Calculations on the gas-phase dissociative ionization e⁻ + V(OiPr) → V + OiPr⁺ (rearranged) + 2 e⁻ with r2SCAN-D4//ωB97X-D3(BJ) (remark: not checked against measurements; a ground state's spin is unsure) yield a thermochemical threshold at 0 K of 10.13 eV.
With B2GP-PLYP-D3(BJ)//ωB97X-D3(BJ), we obtain for the gas-phase dissociative electron attachment e⁻ + c-C5F10 → C5F9 (SMILES F[C]1C(F)(F)C(F)(F)C(F)(F)C1(F)F) + F⁻ (parent molecule: decafluorocyclopentane) (remark: not checked against measurements) a thermochemical threshold at 0 K of 1.32 eV.
With PBE0-D3(BJ)//ωB97X-D3(BJ), we obtain for the gas-phase dissociative ionization e⁻ + Hf(MeCp)2Me(OMe) → Hf(MeCp)2(OMe) + CH3⁺ + 2 e⁻ (remark: not checked against measurements) a thermochemical threshold at 0 K of 12.68 eV.
Calculations on the gas-phase dissociative electron attachment e⁻ + Ga(NEt2) → Ga + NEt2⁻ with B2GP-PLYP-D3(BJ)//ωB97X-D3(BJ) (remark: not checked against measurements) yield a thermochemical threshold at 0 K of 2.52 eV.
Calculations on the dissociative (e,2e) reaction of gas-phase SrO leading to O⁺ and atomic Sr with CCSD(T)//ωB97X-D3(BJ) (remark: not checked against measurements) yield a thermochemical threshold at 0 K of 17.61 eV.
Calculations on the gas-phase dissociative ionization e⁻ + GeMe2I2 → GeMe2I + I⁺ + 2 e⁻ with PBE0-D3(BJ)//ωB97X-D3(BJ) (remark: not checked against measurements) yield a thermochemical threshold at 0 K of 13.28 eV.
With B2GP-PLYP-D3(BJ)//ωB97X-D3(BJ), we obtain for the gas-phase electron-impact dissociative ionization e + C$_2$HF$_5$ → C$_2$F$_5$⁺ + H + 2e (parent molecule: pentafluoroethane) (remark: this method's mean absolute error is over its lab check's limit) a thermochemical threshold at 0 K of 13.58 eV.
With r2SCAN-D4//ωB97X-D3(BJ), we obtain for the electron-induced ion-pair dissociation of gaseous HfCl(NH$_3$) into NH$_3$⁺ and HfCl⁻ (remark: not checked against measurements) a thermochemical threshold at 0 K of 10.52 eV.
With B2GP-PLYP-D3(BJ)//ωB97X-D3(BJ), we obtain for the gas-phase dissociative electron attachment e⁻ + IrCp(CO)(NMe3) → Ir(CO)(NMe3) + Cp⁻ (remark: not checked against measurements) a thermochemical threshold at 0 K of 1.35 eV.
With ωB97M-V//ωB97X-D3(BJ), we obtain for electron-attachment-induced CO loss from gas-phase MnBr(CO)$_3$ giving MnBr(CO)$_2$⁻ (remark: not checked against measurements; the double hybrid and the other functionals disagree; a ground state's spin is unsure; spin-contaminated) a thermochemical threshold at 0 K of -1.06 eV.
With PBE0-D3(BJ)//ωB97X-D3(BJ), we obtain for the gas-phase dissociative electron attachment e⁻ + NEt3 → CH3CHN(CH2CH3)2⁻ + H (parent molecule: triethylamine) (remark: not checked against measurements) a thermochemical threshold at 0 K of 4.01 eV.
Calculations on the gas-phase dissociative electron attachment e⁻ + Sn(NHMe)(NEtMe) → Sn(NHMe) + NEtMe⁻ with B2GP-PLYP-D3(BJ)//ωB97X-D3(BJ) (remark: not checked against measurements) yield a thermochemical threshold at 0 K of 2.11 eV.
Calculations on the gas-phase dissociative ionization e⁻ + WH2Cl2 → WHCl2⁺ + H + 2 e⁻ with PBE0-D3(BJ)//ωB97X-D3(BJ) (remark: not checked against measurements) yield a thermochemical threshold at 0 K of 10.94 eV.
Calculations on the gas-phase dissociative ionization e⁻ + InMe(NMe2)2 → InMe(NMe2) + NMe2⁺ + 2 e⁻ with ωB97M-V//ωB97X-D3(BJ) (remark: not checked against measurements; a ground state's spin is unsure; the ion is taken intact, though it has a lower isomer) yield a thermochemical threshold at 0 K of 11.32 eV.
Calculations on the dissociation of an isolated HfF$_2$ molecule into HfF and F⁻ upon capture of a free electron with CCSD(T)//ωB97X-D3(BJ) (remark: not checked against measurements; the spin-orbit correction may lower a closed shell slightly too much) yield a thermochemical threshold at 0 K of 3.46 eV.
With CCSD(T)//ωB97X-D3(BJ), we obtain for the gas-phase dissociative electron attachment e⁻ + AlBr3(OMe2) → AlBr2(OMe2) + Br⁻ (remark: not checked against measurements) a thermochemical threshold at 0 K of 1.29 eV.
With B2GP-PLYP-D3(BJ)//ωB97X-D3(BJ), we obtain for the gas-phase electron-impact dissociative ionization e + SiF(OH) → Si(OH)⁺ + F + 2e (remark: not checked against measurements) a thermochemical threshold at 0 K of 13.06 eV.
Calculations on the gas-phase dissociative ionization e⁻ + SiEt(NMe2)2 → Si(NMe2)2⁺ + C2H5 + 2 e⁻ with PBE0-D3(BJ)//ωB97X-D3(BJ) (remark: not checked against measurements) yield a thermochemical threshold at 0 K of 9.00 eV.
With B2GP-PLYP-D3(BJ)//ωB97X-D3(BJ), we obtain for dissociative ionization of gaseous FSO3H into OSFO2 + H⁺ + 2 e⁻ by electron impact (parent molecule: fluorosulfonic acid) (remark: not checked against measurements) a thermochemical threshold at 0 K of 18.21 eV.
With r2SCAN-D4//ωB97X-D3(BJ), we obtain for dissociative electron ionisation of an isolated VO(NH$_2$) molecule into VO⁺, neutral NH$_2$ and 2 outgoing electrons (remark: not checked against measurements) a thermochemical threshold at 0 K of 10.77 eV.
Calculations on the gas-phase dissociative electron attachment e⁻ + FeCp(SiH3)(CO) → FeCp(SiH3)⁻ + CO with r2SCAN-D4//ωB97X-D3(BJ) (remark: not checked against measurements) yield a thermochemical threshold at 0 K of 0.45 eV.
With r2SCAN-D4//ωB97X-D3(BJ), we obtain for the gas-phase dissociative electron attachment e⁻ + La(iPrCp) → La + iPrCp⁻ (remark: not checked against measurements; a ground state's spin is unsure; an atom's spin-orbit lowering may be too small) a thermochemical threshold at 0 K of 2.28 eV.
With ωB97M-V//ωB97X-D3(BJ), we obtain for the gas-phase ion-pair formation e⁻ + AlCl(OEt) → Al(OEt)⁺ + Cl⁻ + e⁻ (remark: not checked against measurements) a thermochemical threshold at 0 K of 7.98 eV.
With PBE0-D3(BJ)//ωB97X-D3(BJ), we obtain for the gas-phase dissociative ionization e⁻ + PtO2 → PtO + O⁺ + 2 e⁻ (remark: not checked against measurements) a thermochemical threshold at 0 K of 18.30 eV.
With ωB97M-V//ωB97X-D3(BJ), we obtain for the gas-phase dissociative electron attachment e⁻ + PMe2(OtBu) → PMe(OtBu) + CH3⁻ (remark: not checked against measurements) a thermochemical threshold at 0 K of 3.02 eV.
With B2GP-PLYP-D3(BJ)//ωB97X-D3(BJ), we obtain for the gas-phase dissociative ionization e⁻ + Fe(CO)4 → Fe(CO)3⁺ + CO + 2 e⁻ (remark: not checked against measurements; a ground state's spin is unsure; spin-contaminated) a thermochemical threshold at 0 K of 8.96 eV.
With PBE0-D3(BJ)//ωB97X-D3(BJ), we obtain for the gas-phase dissociative ionization e⁻ + Zn(iPr) → Zn + iPr⁺ + 2 e⁻ (remark: not checked against measurements) a thermochemical threshold at 0 K of 7.68 eV.
With r2SCAN-D4//ωB97X-D3(BJ), we obtain for electron-attachment-induced NH$_2$ loss from gas-phase SnCl(NH$_2$)$_3$ giving SnCl(NH$_2$)$_2$⁻ (remark: not checked against measurements) a thermochemical threshold at 0 K of 0.18 eV.
Calculations on the gas-phase electron-impact dissociative ionization InClBr$_2$ + e⁻ → Cl⁺ + InBr$_2$ + 2e⁻ with PBE0-D3(BJ)//ωB97X-D3(BJ) (remark: not checked against measurements) yield a thermochemical threshold at 0 K of 16.53 eV.
With B2GP-PLYP-D3(BJ)//ωB97X-D3(BJ), we obtain for the gas-phase electron-impact dissociative ionization TiH$_3$ + e⁻ → H⁺ + TiH$_2$ + 2e⁻ (remark: not checked against measurements) a thermochemical threshold at 0 K of 16.04 eV.
With r2SCAN-D4//ωB97X-D3(BJ), we obtain for the gas-phase dissociative ionization e⁻ + InMe2(NHMe) → InMe2⁺ + NHMe + 2 e⁻ (remark: not checked against measurements) a thermochemical threshold at 0 K of 8.58 eV.
Calculations on the gas-phase electron-impact dissociative ionization PHCl + e⁻ → Cl⁺ + PH + 2e⁻ with r2SCAN-D4//ωB97X-D3(BJ) (remark: not checked against measurements) yield a thermochemical threshold at 0 K of 16.41 eV.